compound; symmetry; case; theory; remark; result
PbCo; C2/m, #12; -; OFR2; -; density of states within about 0.2 eV of the Fermi energy 0.791 states/eV per atom
α-SeO2; -; 3 GPa; r²SCAN+D3(BJ); -; calculated lowest direct bandgap 4.108 eV
C3H6Cl6Si3; P-1; at 2 GPa; HSE06+D3(BJ); doubtful; electron effective mass 1.83 mₑ
Ba2Cu2AsSbF2; P4mm; -; DFT-r2SCAN; -; density of states within about 0.2 eV of the Fermi energy 0.346 states/eV per atom
Ag7Ir; Fm-3m, #225; 6 GPa; DFT-PBEsol; -; density of states within about 0.2 eV of the Fermi energy 0.414 states/eV per atom
Ir3Ru; Pm-3m, #221; -; DFT-HSE06; -; calculated band gap E_g 0.00 eV
SnSi2; Pmna, #53; +1% [010] uniaxial strain; DFT-PBEsol; -; average volume per atom 24.0 Å³ per atom
CuSbTe2; Cmmm, #65; -; WC; -; bulk modulus K 71 GPa
C18H14O2Se2; P-1, #2; keeping the C18H14O2S2 lattice; DFT (LDA); -; hole effective mass m_h* harmonically averaged over directions 1.692 mₑ
CrSr2O3H; Immm, #71; -; r²SCAN+rVV10; not the ground state; net magnetization 0.43 μB per atom
Zn7STe6; I-4m2, #119; -; Stillinger-Weber (force field); -; lowest Γ-point phonon frequency excluding acoustic modes (imaginary reported as negative) 33.82 cm-1
Al3Ga4N3As4; Imm2, #44; under biaxial strain of +3% in the (010) plane; r²SCAN0; -; calculated band gap E_g 1.03 eV
Ni3IrV4; R-3m, #166; 3 GPa; DFT-PBEsol; -; average volume per atom 12.1 Å³ per atom
Sb2In2Se3Te3; R3m; -; HSE12; -; calculated lowest direct bandgap 0.673 eV
ZnCd2Se3; P3m1, #156; -; DFT-PBEsol; -; average volume per atom 26.2 Å³ per atom
rocksaline MoMgN2; -; +3% (0001) biaxial strain, out-of-plane dimension fixed; optB88-vdW; -; electron effective mass 0.57 mₑ